DFT results

compound & symmetry & system & method & electron affinity [eV] \\
\hline
HgCdOSe(100) surface & Pca2$_1$ & 10.0 Å thick & PBEsol & 5.04 \\